Calculations on the ligand transfer O* + SiF4 → O-SiF3* + F*, which hands F to a top Si atom (originally bonded to 4 O) on amorphous SiO2 with 1.4 free OH per nm² (1.45 nm² cell) with transition-state theory on rev-vdW-DF2//r2SCAN+rVV10 (remark: not checked against measurements; one patch of a glass that a learned potential made; the site is in a strained three-membered ring; the surface is metastable, as it has a lower form) yield a log10 of the rate of crossing the barrier in s⁻¹ (from the gas at 1 Torr, per free site, 150 °C) of -7.2, a log10 of the rate of crossing the barrier in s⁻¹ (from the gas at 1 Torr, per free site, 250 °C) of -5.6, a log10 of the rate of crossing the barrier in s⁻¹ (from the gas at 1 Torr, per free site, 350 °C) of -4.5, a log10 of the rate constant of crossing the barrier in s⁻¹ (from the adsorbed state, 150 °C) of 0.3, a log10 of the rate constant of crossing the barrier in s⁻¹ (from the adsorbed state, 250 °C) of 2.4 and a log10 of the rate constant of crossing the barrier in s⁻¹ (from the adsorbed state, 350 °C) of 3.9.